r2SCAN run on Hf4ZrN4 (I4/m), (001) face finished: work function = 2.58 eV
r²SCAN+rVV10 run on Pd8Ge (I4/mmm), (411) face finished: work function = 5.00 eV
r2SCAN run on Ti5N2 (C2/c), (112) face finished: work function = 4.07 eV
r2SCAN run on ErB2C2 (P4/mbm), (112) surface finished: work function = 2.71 eV
r2SCAN run on HfCrB4 (P6/mmm), (10-13) surface finished: work function = 4.42 eV
r²SCAN+rVV10 run on ScPt2In2 (Pmmn), (113) surface finished: work function = 4.22 eV
r2SCAN run on Er5Pt2Tl4 (Pbam), (130) surface finished: work function = 3.90 eV
r²SCAN+rVV10 run on Sc5Si2Sb2 (Cmce), (100) face finished: work function = 4.49 eV